## Mn4GaAl [P4/mmm]
GGA-PBEsol results
volume: 11.2 Å³/atom

## Ba2AgO2Cl [P-6m2]
DD-r2SCANH with spin-orbit coupling results
E_g^dir − E_g (DD-r2SCANH): 0.28 eV